Crystal  Space group  measured  Functional  Result
CaZnSn  P6_3mc, #186  -  r2SCAN  unscreened free-electron (Drude) plasma energy 1.67 eV; lowest bare plasma energy over all polarisations 1.32 eV; first (lowest) plasmon energy 12.98 eV; solar absorptance of an opaque sample 46 %; VLT (10 nm film) 8 %; width of the energy range where the principal components of Re ε differ in sign 0.00 eV
Co2TaTe2  Pnma, #62  -  r²SCAN+rVV10  Te 5p orbital occupancy per atom 4.2; EF-referenced center of mass of the occupied Te 5p partial DOS -3.76 eV
Ca3CrN3  P6_3/m, #176  -  r2SCAN  CIELAB lightness L* 62; CIE a* -6; colour coordinate b* 12; chroma in the CIE L*a*b* colour space 13
YHf2Ga9  P4/mmm, #123  -  r2SCAN  interband contribution to ε2 at 3 eV 17; interband contribution to ε2 at 5 eV 10
SrYRh2  P4/mmm, #123  -  r2SCAN  average volume of strontium atoms by Bader partitioning 18.0 Å³; average volume of yttrium atoms by Bader partitioning 14.4 Å³; average volume of rhodium atoms by Bader partitioning 26.9 Å³
Yb3SbIBr2  P4/mmm, #123  -  r²SCAN+rVV10  free-carrier plasma frequency 0.46 eV; rms band velocity at the Fermi level 2.01 ×10⁵ m/s; bulk resistivity × electron mean free path 585 ×10⁻¹⁶ Ω m²; ħω_p,min 0.30 eV; maximum plasma frequency 0.53 eV; ρ0λ along the best axis 487 ×10⁻¹⁶ Ω m²
La2Fe14C  P4_2/mnm, #136  La2Fe14C (phase not stated): saturation moment per atom = 1.62 μB (4.2 K, applied field up to 7 T)  r2SCAN  magnetic moment per atom 2.0 μB per atom
Tl(H2S)(SH)  P-1, #2  -  r²SCAN+rVV10  average volume of thallium atoms by Bader partitioning 34.0 Å³; average volume of hydrogen atoms by Bader partitioning 6.1 Å³; average volume of sulfur atoms by Bader partitioning 28.4 Å³